Computed values

Q: What does transition-state theory on r2SCAN+rVV10 (no better than guessing on published processes) give for the initial uptake of MoO2Cl2 after the inhibitor (dimethylamino)trimethylsilane (100 Pa; a full layer wherever it stays) on bare Mo(110) surface relative to amorphous TiO2 with 4.1 OH nm⁻² (precursor partial pressure 10 Pa) (remark: this method missed its lab check on sticking probabilities; first steps on ideal surfaces, not a film's selectivity; one patch of a glass that a learned potential made; the limits are for a further step that takes 1 s or no time; this approach missed its lab check on selectivity; uptake on Mo(110) may be too high; uptake on TiO2 may be too low)?
A: The lower limit of log10 of the uptake rate on Mo(110) over that on TiO2 (400 °C) is 11.1, the lower limit of log10 of the uptake rate on Mo(110) over that on TiO2 (550 °C) is 9.9, the upper limit of log10 of the uptake rate on Mo(110) over that on TiO2 (400 °C) is 13.8 and the upper limit of log10 of the uptake rate on Mo(110) over that on TiO2 (550 °C) is 14.5.